Simulation summary

compound	space group	system	functional	unrelaxed E_form [eV]	total magnetic moment change ΔM [Bohr magnetons]
shandite-type Sn2Ni3S2	R-3m	neutral Va(Ni), Ni-rich chemical potentials	r2SCAN	0.73	0.0